tetragonal Ga2AlAs3 (space group #119), uniaxial [100] strain of +0.75%; DFT (PBEsol); c-axis length: 16.96 Å; crystallographic density Dx: 4.688 g/cm3; mean NN distance: 2.463 Å; shortest center-to-vertex distance in the Al coordination polyhedron: 2.459 Å; longest Al bond length in the first coordination shell: 2.464 Å; mean ε_trans: -0.187 %
zinc-blende beryllium selenide (space group #216), uniaxial [110] strain of -1.2%; GW (G0W0@PBE); computed bandgap: 3.6 eV [expt.: unstrained BeSe (F-43m): band gap = 4.2 eV]
InAl2P3 (space group P3m1); HSE06 hybrid DFT; computed smallest valence-to-conduction band gap at the same k-point: 2.812 eV
rhombohedral ScYN2 (space group #160), at the lattice parameters of ScInN2; DFT (PBEsol); mean NN distance: 2.072 Å; mean distance between the yttrium site and the 4 closest atoms: 2.173 Å